Within HSE06, substitutional tellurium on the oxygen site in cubic indium oxide (net magnetization 1 μB (q = +3), 0 μB (q = +2), metastable geometry for q = +3) (remark: it has rearranged away from the named sites; one charge is never the lowest (negative U); one vibration describes it poorly; the host also self-traps holes; such barriers missed their lab check, and real ones can be far lower) is found to have a classical hole capture barrier at charge +2 from the configuration coordinate diagram of 0.02 eV and an activation barrier for capture of a hole at charge +2, Marcus model of 0.02 eV.
Within DD-r2SCAN, C on Si's site next to Mg on Si's site in 4H-SiC (P63mc) (on the quasi-cubic site of Si and the quasi-cubic site of Si, net spin 1 μB at charge -1 and 0 μB at charge -2) (remark: from an extrapolated curve; such barriers missed their lab check, and real ones can be far lower) is found to have a classical hole capture barrier at charge -2 from the configuration coordinate diagram of 1.19 eV.
Within HISS, the oxygen vacancy neighboring substitutional indium on the zinc site in zinc oxide (net spin moment: 1 μB for charge +2, 0 μB for charge +1) (remark: one charge is never the lowest (negative U); the pair isn't bound at some charges; such barriers missed their lab check, and real ones can be far lower) is found to have a classical barrier for electron capture at charge state +2 (configuration-coordinate diagram) of 0.51 eV, a nonradiative electron capture barrier in the Marcus approximation, charge state +2 before capture of 0.40 eV, a classical hole capture barrier at charge +1 from the configuration coordinate diagram of 0.00 eV and an activation barrier for capture of a hole at charge +1, Marcus model of 0.00 eV.
Substitutional lead on the zirconium site in monoclinic zirconia (P21/c) (net spin moment: 0 μB for charge 0, 1 μB for charge -1) was studied in DD-r2SCAN (remark: one charge is never the lowest (negative U); the host also self-traps holes; such barriers missed their lab check, and real ones can be far lower), where its classical hole capture barrier at charge -1 from the configuration coordinate diagram equals 1.63 eV and its activation barrier for capture of a hole at charge -1, Marcus model equals 1.26 eV.
Hydrogen in an interstitial position neighboring the hafnium vacancy in monoclinic hafnium oxide (net spin moment: 1 μB for charge 0, 0 μB for charge -1) was studied in r2SCAN (remark: the host also self-traps holes; from an extrapolated curve; such barriers missed their lab check, and real ones can be far lower), where its classical hole capture barrier at charge -1 from the configuration coordinate diagram equals 0.02 eV and its activation barrier for capture of a hole at charge -1, Marcus model equals 0.03 eV.
Within HSE06, Al on Si's site next to Ga on Si's site in diamond cubic Si (Fd-3m) (net spin 0 μB at charge 0 and 1 μB at charge -1) (remark: from an extrapolated curve; such barriers missed their lab check, and real ones can be far lower) is found to have a classical barrier for electron capture at charge state 0 (configuration-coordinate diagram) of 0.07 eV and a classical hole capture barrier at charge -1 from the configuration coordinate diagram of 0.19 eV.
Within DD-r2SCAN, substitutional manganese on the gallium site neighboring substitutional fluorine on the nitrogen site in gallium nitride (net spin moment: 4 μB for charge 0, 5 μB for charge -1) (remark: one charge is never the lowest (negative U); may be a broken-symmetry spin state; it has rearranged away from the named sites; such barriers missed their lab check, and real ones can be far lower) is found to have a classical barrier for electron capture at charge state 0 (configuration-coordinate diagram) of 0.09 eV.
Within r2SCAN, substitutional phosphorus on the silicon site neighboring substitutional phosphorus on the silicon site in alpha-quartz silica (P3221) (net magnetization 1 μB (q = -1), 0 μB (q = -2), metastable geometry for q = -2) (remark: one charge is never the lowest (negative U); it has rearranged away from the named sites; one vibration describes it poorly; such barriers missed their lab check, and real ones can be far lower) is found to have a classical barrier for electron capture at charge state -1 (configuration-coordinate diagram) of 0.30 eV, a nonradiative electron capture barrier in the Marcus approximation, charge state -1 before capture of 0.17 eV and an activation barrier for capture of a hole at charge -2, Marcus model of 1.47 eV.
Hydrogen in an interstitial position neighboring silicon on the nitrogen site in β-silicon nitride (P63/m) (N site with Si coordination number 3 and average bond distance 1.74 Å, supercell moment 1 μB for charge -1, 0 μB for charge -2, metastable atomic arrangement for charge -2) was studied in DD-r2SCAN (remark: one charge is never the lowest (negative U); the pair isn't bound at some charges; such barriers missed their lab check, and real ones can be far lower), where its classical barrier for electron capture at charge state -1 (configuration-coordinate diagram) equals 0.13 eV and its nonradiative electron capture barrier in the Marcus approximation, charge state -1 before capture equals 0.11 eV.
Substitutional ruthenium on the titanium site in rutile (titanium dioxide) (net spin moment: 2 μB for charge +2, 3 μB for charge +1) was studied in HSE06 (remark: depends on the cell's size; such barriers missed their lab check, and real ones can be far lower), where its classical barrier for electron capture at charge state +2 (configuration-coordinate diagram) equals 0.87 eV and its nonradiative electron capture barrier in the Marcus approximation, charge state +2 before capture equals 1.26 eV.
Within HISS, substitutional osmium on the titanium site in tetragonal strontium titanate (net spin moment: 1 μB for charge -1, 0 μB for charge -2) (remark: the carrier changes its orbital on the way; depends on the cell's size; may include a distortion of the host itself; such barriers missed their lab check, and real ones can be far lower) is found to have a classical barrier for electron capture at charge state -1 (configuration-coordinate diagram) of 0.05 eV and a nonradiative electron capture barrier in the Marcus approximation, charge state -1 before capture of 0.05 eV.
The oxygen vacancy neighboring substitutional nitrogen on the oxygen site in β-gallium oxide (O sites: CN = 4 to Ga, d_avg = 2.01 Å, and CN = 3 to Ga, d_avg = 1.87 Å, M = 1 μB (q = 0), 0 μB (q = -1), metastable at q = 0) was studied in HSE06 (remark: one charge is never the lowest (negative U); the host also self-traps holes; from an extrapolated curve; such barriers missed their lab check, and real ones can be far lower), where its classical hole capture barrier at charge -1 from the configuration coordinate diagram equals 0.39 eV.
Within HSE06, Zn on Ga's site next to a vacancy of Ga in zinc-blende GaAs (F-43m) (net spin 1 μB at charge -1 and 0 μB at charge -2) (remark: the same atoms are lower as another defect; the spin is unsure; the pair isn't bound at some charges; from an extrapolated curve; such barriers missed their lab check, and real ones can be far lower) is found to have a classical barrier for electron capture at charge state -1 (configuration-coordinate diagram) of 0.48 eV, a nonradiative electron capture barrier in the Marcus approximation, charge state -1 before capture of 0.58 eV, a classical hole capture barrier at charge -2 from the configuration coordinate diagram of 0.24 eV and an activation barrier for capture of a hole at charge -2, Marcus model of 0.14 eV.
N on O's site in HfZrO4 (Pc) (on the O site with 2 Hf + 1 Zr neighbours at a mean 2.11 Å, net spin 1 μB at charge 0 and 0 μB at charge -1, in a metastable form at charge -1) was studied in HSE06 (remark: one charge is never the lowest (negative U); the host also self-traps holes; from an extrapolated curve; such barriers missed their lab check, and real ones can be far lower), where its classical hole capture barrier at charge -1 from the configuration coordinate diagram equals 0.26 eV.
Within DD-r2SCAN, substitutional chlorine on the nitrogen site in aluminum nitride (net spin moment: 0 μB for charge +2, 1 μB for charge +1) (remark: from an extrapolated curve; such barriers missed their lab check, and real ones can be far lower) is found to have a classical barrier for electron capture at charge state +2 (configuration-coordinate diagram) of 0.00 eV and a nonradiative electron capture barrier in the Marcus approximation, charge state +2 before capture of 0.00 eV.
Within HSE06, substitutional calcium on the tin site in rutile tin dioxide (net spin moment: 1 μB for charge -1, 0 μB for charge -2) (remark: the carrier changes its orbital on the way; such barriers missed their lab check, and real ones can be far lower) is found to have a classical barrier for electron capture at charge state -1 (configuration-coordinate diagram) of 0.03 eV, a nonradiative electron capture barrier in the Marcus approximation, charge state -1 before capture of 0.11 eV and an activation barrier for capture of a hole at charge -2, Marcus model of 0.00 eV.